Computed values

According to rev-vdW-DF2, Hf substituting for one Si atom in the first atomic plane of the Si-terminated (10-11) surface of MoSi2 in its hexagonal form has a height h of Hf above the top atoms of the bare surface of 0.16 angstrom, a displacement Δr of Hf from its nominal lattice site of 0.23 angstrom, a Hf–Si nearest-neighbour distance of 2.72 angstrom, a Hf–Mo nearest-neighbour distance of 2.72 angstrom, a Hf Bader charge of 1.11 e and a maximal displacement magnitude among host atoms of 0.23 angstrom. According to HSE06 on r2SCAN+rVV10 geometries, a vacuum-separated Hf0.5Zr0.5O2 (100) slab containing 3 cation planes and constructed from the non-centrosymmetric orthorhombic structure (space group Pca2_1) (adsorbate-free, polar along c, Hf and Zr ordered in alternate layers) (remark: not checked against measurements) has a total energy of the corresponding bulk phase relative to the bulk m-phase (P21/c) of 66.5 meV per cation. At the DFT-r2SCAN level, W_Ni in a-Ni55W45 (averaged over the different sites) (remark: not checked against measurements; a learned potential made the glass; only 2 sites gave a value; sites were chosen for an easy hop of the host's atom) shows a dopant–vacancy pair binding energy, adjacent Ni vacancy, positive if attractive of -0.01 eV. At the rev-vdW-DF2 level, an ordered monolayer of the aminosilane C16H34F3NSi (O-H* + R-SiMe2(NMe2) → O-SiMe2R* + HNMe2, R = 12,12,12-trifluorododecyl) on OH-saturated 4H-SiC(0001), each outermost Si carrying one OH (3.05 × 10¹⁴ molecules/cm², 1 per cell) (remark: this kind of calculation missed its lab check; on the hexagonally stacked one of this polytype's two terraces; the reference surface relaxed to a lower form) shows a z_max(molecules) − z_max(uncoated surface), excluding H atoms of 13.2 angstrom. According to DD-PBE0 on HSE06 geometries, yttrium replacing zirconium complexed with fluorine replacing oxygen (Y_Zr–F_O) in monoclinic ZrO2 [P21/c, monoclinic] (charge -1, spin 1/2, on the O site with 3 Zr at a mean 2.09 Å, about C1 symmetry, nucleus: Zr with 7 O at 2.08 to 2.26 Å, 3.24 Å from the atom with the most spin) (remark: hardly checked against measurements for such a metal; the orbital term is left out, and may be large; the isotropic part lacks core polarization) has a b(⁹¹Zr) (axial hf coupling, A∥ = a + 2b) of -6.66 MHz. At the r2SCAN+rVV10 level, the band of the antisymmetric N-H stretch of hydrogen-bonded NH2 bonded to Hf and Si (one mode per cell) at the reacting site before the step N-H* + N-HfCl3* → (N)2HfCl2* + HCl (earlier: HfCl4 binds at N-H and loses Cl as HCl) on (0001) surface of β-Si3N4 bearing 6.0 NH2 and 6.0 NH per square nanometer (1.5 nm² per periodic cell) (remark: not checked against measurements) shows an infrared intensity per cell for polarization perpendicular to the surface of 23 km/mol. At the transition-state theory on r2SCAN+rVV10 level, the ligand transfer F* + Sn(CH3)4 → CH3* + SnF(CH3)3, which hands CH3 to a top Li atom (originally bonded to 5 F) on LiF(100) (1.18 nm² cell) (remark: this method missed its lab check on barriers; a lower path may exist; the products lie above the transition state) shows a lg(k/s⁻¹) at 150 °C, reactant already adsorbed of -19.7, a lg(k/s⁻¹) at 250 °C, reactant already adsorbed of -13.6 and a lg(k/s⁻¹) at 350 °C, reactant already adsorbed of -9.4. At the rev-vdW-DF2 level, the band of the rock of CH3 bonded to N (mixed with the rock of CH3 bonded to C; the higher in wavenumber of 2 such; 3 modes per cell) at the reacting site after the step Si-H* + Hf(NEtMe)4 → Si-Hf(NEtMe)3* + HNEtMe on Si0.5Ge0.5(100)-(2×1):H (one H bonded to each dimer atom) (1.2 nm² per periodic cell) (remark: not checked against measurements; one random arrangement of the alloy; the product may have lower forms) shows an infrared intensity per cell for polarization perpendicular to the surface of 12 km/mol. At the RPBE//rev-vdW-DF2 level, the reaction CH3OH* → CH3O* + H* on Ir(111) precovered with 1.9 (Cp) per nm² (1.61 nm² cell) (remark: the layer has a lower arrangement that the search missed; it binds differently on the clean surface; the clean surface's cell may differ in width) shows an ETS(covered) − ETS(clean), both relative to the gas phase of 0.15 eV. At the HSE06-D3(BJ)//r2SCAN+rVV10 with a ωB97M-V cluster correction level, the etch step (*O)SiF3 + *Si-F → *O-*Si + SiF4(g) (SiF4 leaving, with a neighbour's F; once the site has reacted with 2 HF) on SiO2 (amorphous, F coverage 4.1 nm⁻²) (surface Si with pre-reaction bonds to F of 1.56, 1.57 and 1.57 Å and to O of 1.60 Å, of which the 1.60 Å one breaks, lateral cell area 1.45 nm²) (remark: not checked against measurements; one patch of a glass that a learned potential made; one site of one small amorphous model; the surface is metastable, as it has a lower form) shows a reaction energy to the pre-desorption adsorbed state of 2.13 eV. At the HSE06 on r2SCAN geometries level, an O atom (bonded to 1 Ga and 3 Zn at 1.89 to 2.10 Å) in amorphous Ga-Zn oxide (Ga:Zn = 1:1) (defect-free, quenched sample 6) (remark: such values missed their lab check; a learned potential made the glass; the sign means little, as η is near 1) shows an oxygen-17 quadrupolar coupling C_Q of -3.54 MHz. At the PBEsol on HSE06 geometries level, a native oxygen interstitial complexed with zirconium replacing hafnium (O_i–Zr_Hf) in monoclinic HfO2 (charge +1, spin 1/2, about C1 symmetry, nucleus: Hf with 7 O at 2.05 to 2.26 Å, 3.22 Å from the atom with the most spin) (remark: this charge is never the stable one; the isotropic part lacks core polarization) shows an isotropic component of the ¹⁷⁷Hf hyperfine tensor of -5.30 MHz and a ¹⁷⁷Hf anisotropic hyperfine parameter b (A∥ = a + 2b) of 0.52 MHz. According to DFT-r2SCAN, an O atom (bonded to 2 In and 1 Ga at 1.89 to 2.15 Å) in amorphous In-Ga-Zn oxide (In:Ga:Zn = 3:2:1) (defect-free, quenched sample 8) (remark: such values missed their lab check; a learned potential made the glass) has an oxygen-17 quadrupolar coupling C_Q of 4.39 MHz and a ηQ of 0.32. According to transition-state theory on rev-vdW-DF2//r2SCAN+rVV10, the reaction C3H8(g) → CH(CH3)2* + H* (dissociative adsorption; CH(CH3)2 goes to the In adatom and H to the N rest atom) at an adatom and the nearest rest atom (bare In and bare N) on clean InN(000-1)-2×2 with In adatoms (1.30 nm² cell) (remark: r2SCAN+rVV10 missed its lab check on barriers; a spin crossing wasn't calculated) has a log10(rate/s⁻¹) per free site from the gas at 1 Torr, 400 °C of 2.3, a log10(rate/s⁻¹) per free site from the gas at 1 Torr, 550 °C of 2.5, a log10(rate/s⁻¹) per free site from the gas at 1 Torr, 700 °C of 2.6, a common logarithm of the rate constant in s⁻¹ for the adsorbed reactant to cross the barrier at 400 °C of 10.9, a common logarithm of the rate constant in s⁻¹ for the adsorbed reactant to cross the barrier at 550 °C of 11.4 and a common logarithm of the rate constant in s⁻¹ for the adsorbed reactant to cross the barrier at 700 °C of 11.7. At the PBEsol at r2SCAN's lattice level, an interstitial hydrogen atom complexed with gallium replacing aluminum (H_i–Ga_Al) in 2H-AlN (charge state -1, Cs symmetry) shows a mean H–Al distance (defect H to 3 Al neighbours) of 1.764 angstrom. According to DFT-HSE06, calcium replacing aluminum complexed with calcium replacing aluminum (Ca_Al–Ca_Al) in α-Al2O3 (charge -1, spin 1/2, about C1 symmetry, nucleus: Al with 6 O at 1.84 to 1.99 Å, 1.85 Å from the atom with the most spin) has a ²⁷Al CQ of 2.75 MHz, a quadrupolar asymmetry parameter ηQ of 0.65, a site spin magnetisation (Voronoi-cell integration) of -0.002 electrons, a s-projected spin magnetization within the atom's PAW sphere of -0.001 electrons and a p-orbital spin population in the atom's PAW sphere of -0.003 electrons. According to DFT-r2SCAN, In2O3 (Ia-3) with P on 6.25% of the In sites (1.9×10²¹ cm⁻³) (periodic array of neutral dopants, site beside 6 O, at the undoped r2SCAN lattice, site symmetry 2) (remark: not checked against measurements; the host is distorted throughout the cell) has an average first-shell distance around phosphorus of 1.998 angstrom, a shortest distance from P to an atom in its first coordination shell of 1.552 angstrom, a longest bond length around P of 2.856 angstrom, a shift of P away from its nominal lattice site of 0.49 angstrom, a ⟨dNN⟩ of the replaced atom in the pure host of 2.189 angstrom and a mean linear strain ε_lin if the fixed-cell constraint were released of 0.360 %. At the LC-ωPBE-D3(BJ)/SMD//B3LYP-D4 level, the breaking by HF2⁻ in the presence of NH4⁺, in water, of the Si-Si bond of an edge SiF2-Si on a ten-atom silicon cage capped with H (a (100)-face cluster model of silicon) (associative route in 1 M pre-associated etchant with 3 extra explicit solvent waters) (remark: this method missed its lab check) shows a ΔGRC relative to isolated reactants (T = 25 °C) of 24.9 kJ/mol, a Gibbs energy of activation Δ‡G for TS1 measured from the isolated reactants (formation of the Si-F bond, 25 °C) of 28.3 kJ/mol, a relative Gibbs energy of intermediate 1 (adduct, 25 °C, separated reactants = 0) of 7.0 kJ/mol, a Gibbs free energy of the second intermediate (bond cleaved, new group on the central atom) relative to the separated reactants at 25 °C of 61.1 kJ/mol, a Gibbs energy at 25 °C of the third activated complex (formation of the Si–O bond and transfer of hydrogen) taking the separated reactants as zero of 69.1 kJ/mol and a ΔG(separated reactants → product complex) at 25 °C of -103.1 kJ/mol. At the rev-vdW-DF2 level, the reaction NiCp(NO)(g) + 22/5 O2(g) → Ni(s) + 4 CO2(g) + CO(g) + 17/10 H2(g) + 1/2 N2(g) + 4/5 H2O(g) (remark: this method missed its lab check, putting depositions too far uphill) shows an electronic energy of reaction of -19.00 eV, a free energy change of the reaction at 200 °C, 1 bar of each gas of -20.80 eV, a free energy change of the reaction at 300 °C, 1 bar of each gas of -21.12 eV and a free energy change of the reaction at 400 °C, 1 bar of each gas of -21.46 eV. According to r2SCAN+rVV10, polar orthorhombic (Pca21) HfO2 with Sc on 6.25% of the cation sites and compensating vacancies on 1.56% of the O sites (ε = +1% (biaxial), (111) film, Hf30Sc2O63 SQS supercell, uniform P reversal, spacer and polar layers trading places) has an average anion displacement relative to the cations of 0.522 angstrom and an effective charge of an anion over its travel of -1.94 e. At the PBEsol + non-self-consistent spin-orbit coupling on rescaled r2SCAN geometries level, a freestanding [100]-oriented nanowire, 0.47 nm in diameter, of PtAl2 [Fm-3m, cubic] (6 atoms per unit cell, composition Al4Pt2, T = 300 K, transport along the wire axis) (remark: not checked against measurements; gapped, so only thermal carriers conduct and the value is very unsure) shows a ballistic conductance Gb of 1.20 G₀, a Sharvin conductance per unit area of 0.536 ×10¹⁵ S/m², a ballistic conductance per area normalized to the bulk value of 0.616 and a bulk-normalized conductivity (CRTA, same τ as bulk) of 0.304. According to r2SCAN+rVV10, a slab of hexagonal wurtzite Al0.86B0.14N(0001) in contact on both sides with the (0001) surface of short-circuited titanium electrodes (thickness: 8 cation planes, alloy ordering: zigzag chains of the minority cation, electrodes: hcp Ti strained to the film, domain state: single) (remark: not checked against measurements) has an avg. out-of-plane polar cation–anion offset (bulk) of 0.56 angstrom. According to binary-encounter-Bethe (BEB) theory on G0W0 levels//ωB97X-D3(BJ), gaseous CrBr4 (name: chromium tetrabromide) (remark: not checked against measurements) has a total ionisation cross section σ_ion for 12 eV electrons of 0.755 Å², a total ionisation cross section σ_ion for 15 eV electrons of 4.18 Å², a total ionisation cross section σ_ion for 20 eV electrons of 9.25 Å², a total ionisation cross section σ_ion for 30 eV electrons of 15.3 Å², a total ionisation cross section σ_ion for 50 eV electrons of 19.5 Å² and a total ionisation cross section σ_ion for 70 eV electrons of 19.9 Å². According to DFT-r2SCAN, an O atom (bonded to 3 In and 1 Ga; 2.99 Å from the defect) at interstitial H (charge -1; as a hydroxyl; nearest metals In at 2.4 Å, Ga at 2.4 Å, In at 2.6 Å, In at 2.6 Å and In at 3.1 Å) in amorphous In-Ga oxide (In:Ga = 2:1) (remark: not checked against measurements; a learned potential made the glass; metals trap two of the electrons, and in HSE06 such forms are almost never as stable as charge +1; includes a lasting rearrangement of the glass; without the cell's charged background, about 0.2 eV higher per unit of positive charge; with the core hole its sign may differ) has an initial-state O 1s core-level binding energy shift relative to the O average in the defect-free film of -0.24 eV and an initial-state oxygen 1s core-electron binding energy minus that of the same atom without the defect of -0.03 eV. According to RPBE, a C dangling bond back-bonded to three Si atoms near the interface of SiO2 on the polar faces of 4H-SiC (model 3) (0.8 Å into the 4H-SiC from interface 2, the C face, (000-1), of 4H-SiC against SiO2, total charge 0, reaction: C-H → bare C + H on a nearby anion) (remark: one path at one site in one model; the end is hardly a minimum; the same calculation in HSE06 missed its lab check) has an Ea,rev of 0.04 eV and a reaction energy of 2.83 eV. At the transition-state theory on RPBE with rev-vdW-DF2's prefactor level, a single Cr adatom on clean RuAl(110) (remark: the same calculation in r2SCAN+rVV10 missed its lab check on barriers) shows an adatom hop rate per path along the easy diffusion direction at 25 °C of 120 s⁻¹, an adatom hop rate per path along the easy diffusion direction at 100 °C of 17000 s⁻¹, an adatom hop rate per path along the easy diffusion direction at 250 °C of 4.7e+06 s⁻¹ and an adatom hop rate per path along the easy diffusion direction at 400 °C of 1.1e+08 s⁻¹. At the harmonic transition-state theory on RPBE//rev-vdW-DF2 level, the reaction HCl* → Cl* + H* on Si-terminated PtSi(011) (axes b < a < c) precovered with 6.3 Cl per nm² (1.58 nm² cell) (remark: the surface itself rearranges) shows a log10 of the forward rate constant in s⁻¹ at 200 °C of -2.2, a log10 of the forward rate constant in s⁻¹ at 300 °C of 0.1, a log10 of the forward rate constant in s⁻¹ at 400 °C of 1.7 and a log10 γ (reaction probability per gas-phase collision with the surface, no blocking by the layer, 300 °C) of -14.2. According to detailed balance with unit sticking on r2SCAN+rVV10//rev-vdW-DF2, Al(Me-amd)(C2H5)2 adsorbed on Al/Ir-terminated IrAl(110) (Me-amd: N,N'-dimethylacetamidinate) (remark: the same calculation in rev-vdW-DF2 missed its lab check on binding energies) has a log10(kd/s⁻¹) for desorption at 300 °C of 1.0. At the TASK on r2SCAN+rVV10 geometries level, a shorted capacitor of polar (Pca21) HfO2 (111) between Ru(0001) electrodes (6 cation planes thick, hcp Ru strained to fit the film, abrupt single-domain model, polarization counted from cubic fluorite, with 1 O removed for each outermost cation at its top interface, polarized away from the top interface) (remark: the same calculation in HSE06 missed its lab check) shows an electron barrier height for polarization directed away from the interface of 2.30 eV, a Φn (P pointing toward the interface) of 2.81 eV, a hole barrier height for polarization directed away from the interface of 3.53 eV and a hole Schottky barrier height with polarization pointing toward the interface of 3.02 eV. At the level of a mean-field microkinetic model on optB88-vdW//rev-vdW-DF2 (worse than guessing on published processes), thermal atomic layer deposition of Rh on Rh(111) from RhH(CO)4 and CH3OH, with RhH(CO)4 dosed first (doses: 10 Pa for 2 s then 100 Pa for 10 s, with 5 s purges) (remark: this model missed its lab check; the model has no sink for the precursor's carbon, so any that stays limits growth; no sign that the precursor is stable) shows an upper edge of the ALD window within the scanned range of 50 to 400 °C of 50 °C. According to r2SCAN molecular dynamics, one impact of a neutral 50 eV Ar atom on bare W(110) (incident along the normal, aimed at a point 0.1 Å from the middle of the widest gap between the top atoms, on a line that passes 1.57 Å from W at the top and 1.73 Å from W at the top, slab at 0 K) (remark: one trajectory, not a mean) has a largest depth attained by Ar along the inward normal from the uppermost host atom (negative above it) of 0.86 angstrom, a shortest distance reached between the projectile and any tungsten atom of 1.48 angstrom and a max. recoil KE of any W slab atom of 13.71 eV. According to LAK on r2SCAN geometries, a Ga atom (bonded to 4 O; 3.26 Å from the defect) at interstitial H (charge -1; as a hydroxyl; nearest metals Ga at 2.4 Å, Ga at 2.4 Å, Zn at 2.6 Å, Ga at 3.2 Å and Ga at 3.3 Å) in amorphous InGaZnO4 (cooled at 3 K/ps) (remark: such values missed their lab check; a learned potential made the glass; it may ionize in a larger cell; metals trap two of the electrons, and in HSE06 such forms are almost never as stable as charge +1) has a NQCC C_Q for Ga-71 of -23.9 MHz.